Calculations on C4H5N3O2 in P1, No. 1 (+2% uniaxial strain along [010], other dimensions held) with rVV10 yield an orientationally averaged effective hole mass (harmonic average) of 1.551 m_e, an E_strain of 0.426 meV per atom and a uniaxial stress σ (positive in tension) of 0.705 GPa.
With r2SCAN+rVV10, we obtain for Ge2SSe in Pmc21, No. 26 (remark: doubtful) an orientationally averaged effective hole mass (harmonic average) of 1.207 m_e.
With PBEsol, we obtain for MgHgGe2P4 in I-4, No. 82 (-1.2% uniaxial strain along [001]) an orientationally averaged effective hole mass (harmonic average) of 0.231 m_e, a median optical transition energy E_med of 3.451 eV, an E_strain of 0.545 meV per atom and a uniaxial stress σ (positive in tension) of -0.617 GPa.
With r2SCAN+D3(BJ), we obtain for Zr2SnS6 in P-3m1, No. 164 an orientationally averaged effective hole mass (harmonic average) of 0.852 m_e.
With SCAN+rVV10, we obtain for Cu2TiSe2Te in Imm2, No. 44 (+3% biaxial strain in the (001) plane, other dimensions held) an orientationally averaged effective hole mass (harmonic average) of 0.687 m_e.
Calculations on Na2H2Te in C2/c, No. 15 with AM05 (remark: doubtful) yield an orientationally averaged effective hole mass (harmonic average) of 1.369 m_e.
Calculations on MgCdZn2O4 in I-4m2, No. 119 with TASK (remark: doubtful) yield an orientationally averaged effective hole mass (harmonic average) of 0.696 m_e.
With HSE06, we obtain for an atomically thin sheet of Cd4Se3Te (remark: doubtful: the gap is so narrow that the bands may be inverted) an orientationally averaged effective hole mass (harmonic average) of 0.208 m_e.
With PBEsol+D3(BJ), we obtain for C4H5F3O3 in P-1, No. 2 (at 6 GPa) an orientationally averaged effective hole mass (harmonic average) of 2.304 m_e.
With HSE06, we obtain for TlIn4I5 in R-3m, No. 166 (remark: doubtful) an orientationally averaged effective hole mass (harmonic average) of 0.302 m_e.
With rVV10, we obtain for C2H6S2 in P212121, No. 19 an orientationally averaged effective hole mass (harmonic average) of 4.028 m_e.
Calculations on HfSn2S6 in C2/m, No. 12 with rev-vdW-DF2 yield an orientationally averaged effective hole mass (harmonic average) of 0.555 m_e.
With rVV10, we obtain for KLiPb2S3 in Cm, No. 8 (remark: doubtful) an orientationally averaged effective hole mass (harmonic average) of 2.710 m_e.
Calculations on La3NbO7 in Cmcm, No. 63 with PBEsol yield an orientationally averaged effective hole mass (harmonic average) of 2.117 m_e.
With TASK, we obtain for RbLiCuAs in P21/m, No. 11 (remark: doubtful) an orientationally averaged effective hole mass (harmonic average) of 0.352 m_e.
With vdW-DF-cx, we obtain for Ruddlesden-Popper distrontium titanate (+1.5% biaxial strain in the (001) plane) an orientationally averaged effective hole mass (harmonic average) of 1.488 m_e, an E_strain of 4.974 meV per atom and an average in-plane stress (σxx + σyy)/2 (tensile > 0) of 3.884 GPa.
Calculations on C8H6N2O2Se4 in P-1, No. 2 with rVV10 yield an orientationally averaged effective hole mass (harmonic average) of 0.396 m_e, an arithmetic mean of the Voigt and Reuss shear moduli of 5.81 GPa, a Young's modulus (Voigt–Reuss–Hill average) of 15.46 GPa and a Poisson's ratio (Voigt–Reuss–Hill average) of 0.329.
With LDA, we obtain for C18H10Cl2O2Te2 in P21/c an orientationally averaged effective hole mass (harmonic average) of 2.831 m_e.
Calculations on CB4Cl6O in R3m, No. 160 (at 1 GPa) with rVV10 (remark: doubtful) yield an orientationally averaged effective hole mass (harmonic average) of 5.352 m_e.
With r2SCAN+D3(BJ), we obtain for C14H8Se2 in Pbca (at 2 GPa) an orientationally averaged effective hole mass (harmonic average) of 1.138 m_e.
Calculations on CsCu2P in I41/amd, No. 141 (at 2 GPa) with WC yield an orientationally averaged effective hole mass (harmonic average) of 0.732 m_e.
With vdW-DF-cx, we obtain for anti-Ruddlesden–Popper Ca4As2O in I4/mmm, No. 139 (+0.75% biaxial strain in the (100) plane) an orientationally averaged effective hole mass (harmonic average) of 0.319 m_e.
With LAK, we obtain for Na2LiAg3C6 in R32, No. 155 an orientationally averaged effective hole mass (harmonic average) of 1.509 m_e and a median optical transition energy E_med of 6.046 eV.
With EV93, we obtain for CuAlSnSe4 in Imma, No. 74 (remark: doubtful) an orientationally averaged effective hole mass (harmonic average) of 0.607 m_e.
Calculations on C38H52N2Te2 in P-1, No. 2 with r2SCAN+D3(BJ) yield an orientationally averaged effective hole mass (harmonic average) of 2.182 m_e.
Calculations on ScO2 (scandium dioxide) in C2/m, No. 12 (-2.4% biaxial strain in the (001) plane) with TASK (remark: doubtful) yield an orientationally averaged effective hole mass (harmonic average) of 2.304 m_e.
With r2SCAN, we obtain for Ag2SiO3 in P212121 (+0.8% uniaxial strain along [010]) an orientationally averaged effective hole mass (harmonic average) of 2.090 m_e, an E_strain of 0.055 meV per atom and a uniaxial stress σ (positive in tension) of 0.256 GPa.
With PBEsol, we obtain for Al5Sb3Te3 in Pmm2 an orientationally averaged effective hole mass (harmonic average) of 0.579 m_e.
With r2SCAN, we obtain for Mg2LaBiO6 in R3, No. 146 (remark: doubtful) an orientationally averaged effective hole mass (harmonic average) of 2.433 m_e.
With r2SCAN, we obtain for an atomically thin sheet of Zr3S4Se2 an orientationally averaged effective hole mass (harmonic average) of 0.218 m_e.
With vdW-DF3-opt1, we obtain for AgLi2PSe4 in I-42m, No. 121 an orientationally averaged effective hole mass (harmonic average) of 0.947 m_e.
With r2SCAN, we obtain for PbCd3S4 in Pm (+0.75% biaxial strain in the (001) plane) an orientationally averaged effective hole mass (harmonic average) of 0.888 m_e, an E_strain of 0.550 meV per atom and an average in-plane stress (σxx + σyy)/2 (tensile > 0) of 0.477 GPa.